| formula | case | functional | remark | relaxation volume at charge +2, Fermi level at the top of the valence band [Å3] | relaxation volume in charge state +2 with the Fermi level at the conduction band minimum [Å3] | strain derivative of the defect formation energy, dE_f/dε, for biaxial tension in the (001) plane, q = +2, E_F at the VBM [meV/%] | strain sensitivity of the defect formation energy under [100] uniaxial tensile stress, signed minimum over orientations (q = +2, Fermi level at VBM) [meV/%] | max. dE_f/dε over orientations (uniaxial stress ∥ [100], tensile ε > 0, q = +2, E_F = E_VBM) [meV/%] |
|---|---|---|---|---|---|---|---|---|
| hafnon (HfSiO₄) | H-P pair (Hᵢ–P_{Si}), lowest-energy configuration for each charge state | DD-r²SCAN | the pair may not be bound; not checked against measurements | 1.0 | 8.8 | -58 | -60 | 5 |